Formula	Space group	Case	Method	Remark	Phonon thermal conductivity degradation (T = 300 K) [%]	Increase in thermal resistivity at room temperature [m K/kW]
4H-SiC	P63mc	Pt on C's site, 4H polytype, quasi-cubic (k) C site, charge +2, no free-carrier scattering, 1e20 defects/cm³, averaged over directions	PBEsol (partly with r²SCAN force constants) + T-matrix and Boltzmann transport	the same calculation in r2SCAN missed its lab check on dopants that give free carriers; the defect's scattering is probably a little low; from a small supercell, whose images affect the defect strongly	74	6.9